Calculated properties

a photodiode's simulation (drift-diffusion, with HSE06's gap and AMSET on r2SCAN's bands) predicts that SbSeBr (Pnma) has a photodetector bandwidth of 1.18 GHz, a η × f_3dB of 1.18 GHz, a saturation current density J_sat of 374.2 A/cm² and a QE at 355 nm of 100 %.